First-principles data

C<sub>16</sub>H<sub>16</sub>Cl<sub>2</sub>N<sub>4</sub>O<sub>6</sub> in P-1 was studied in r2SCAN+SOC, where its hole-band spin splitting equals 0.00 meV, its valence-band spin-splitting strength α<sub>v</sub> equals 0.00 eV Å, its CB spin splitting equals 0.00 meV and its spin-splitting strength α in the conduction band equals 0.00 eV Å.
LaBeThN<sub>3</sub> in P2<sub>1</sub>/m was studied in DFT-r2SCAN, where its theoretical lowest direct bandgap equals 1.00 eV and its theoretical band gap with SOC equals 0.75 eV.
Na<sub>2</sub>AgPbF<sub>6</sub> in R3 was studied in DFT-r2SCAN, where its mean Bader atomic volume of sodium equals 8.3 Å³, its mean Bader atomic volume of silver equals 18.4 Å³, its mean Bader atomic volume of lead equals 19.5 Å³ and its mean Bader atomic volume of fluorine equals 16.3 Å³.
Within DFT-r2SCAN, Ta<sub>3</sub>Te<sub>4</sub> in C2/m is found to have a density of states at the Fermi energy of 0.47 per eV per atom.
SnW<sub>3</sub>(PO<sub>4</sub>)<sub>6</sub> in P1 was studied in r2SCAN+U, where its theoretical lowest direct bandgap equals 1.44 eV and its theoretical band gap with SOC equals 1.28 eV.
C<sub>20</sub>H<sub>22</sub>Cl<sub>2</sub>CuN<sub>2</sub>O<sub>2</sub> in P-1 was studied in r2SCAN+rVV10, where its mean Bader atomic volume of nitrogen equals 12.8 Å³, its mean Bader atomic volume of hydrogen equals 6.4 Å³, its mean Bader atomic volume of copper equals 11.7 Å³, its mean Bader atomic volume of carbon equals 9.5 Å³, its mean Bader atomic volume of oxygen equals 15.0 Å³ and its mean Bader atomic volume of chlorine equals 28.0 Å³.
Ti5SiSb3 in P63/mcm was studied in DFT-r2SCAN, where its ρλ figure of merit along the worst transport axis equals 36.4 ×10⁻¹⁶ Ω m².
Within r2SCAN+rVV10, Ga<sub>4</sub>SnSe<sub>7</sub> in Pc is found to have a m<sub>e</sub>*[100] of 0.20 m_0, a b-axis electron effective mass of 0.26 m_0 and an electron effective mass perpendicular to the ab plane of 1.7 m_0.
SrLa<sub>2</sub>P in R3m was studied in r2SCAN+rVV10, where its ⟨q<sub>Bader</sub>⟩(Sr) equals 0.55 e, its ⟨q<sub>Bader</sub>⟩(La) equals 0.88 e and its ⟨q<sub>Bader</sub>⟩(P) equals -2.06 e.
La3MgNi3 in Cmcm was studied in DFT-r2SCAN, where its ħω_p equals 2.76 eV, its v<sub>F</sub>,rms equals 2.83 ×10⁵ m/s, its interconnect figure of merit ρλ equals 19.6 ×10⁻¹⁶ Ω m², its min. plasma freq. equals 2.45 eV, its ω<sub>p</sub>,max equals 3.18 eV and its product of bulk resistivity and mean free path (ρ<sub>0λ</sub>) along the optimal axis equals 16.2 ×10⁻¹⁶ Ω m².
Within DFT-r2SCAN, W<sub>3</sub>Co<sub>3</sub>N in Fd-3m is found to have a principal component of the electric field gradient at the tungsten site of 14.0 ×10²¹ V/m², an asymmetry parameter η of the W EFG tensor of 0.45, a principal component of the electric field gradient at the nitrogen site of -0.55 ×10²¹ V/m², an asymmetry parameter η of the N EFG tensor of 0.00, a N quadrupolar coupling constant C<sub>Q</sub> (absolute value) of 0.273 MHz and a highest nuclear quadrupole resonance frequency of nitrogen of 0.205 MHz.
Within DFT-r2SCAN, LaY2Pd in Cmcm is found to have an Y–Pd nearest-neighbor distance of 2.90 Å and a La–Pd nearest-neighbor distance of 3.05 Å.